Calculated properties

With the study of doping limits (r²SCAN, against HSE06's band edges), we obtain for trigonal Zn2AuScO4 (P-3m1, no. 164) a p-type doping limit above the VBM of -0.56 eV and a CBM energy minus n-type Fermi-level pinning energy of 1.62 eV.

Calculations on trigonal TlInTeO6 (P321, no. 150) with the study of doping limits (r²SCAN+rVV10, against HSE06's band edges) yield a p-type doping limit above the VBM of 1.63 eV and a CBM energy minus n-type Fermi-level pinning energy of -1.86 eV.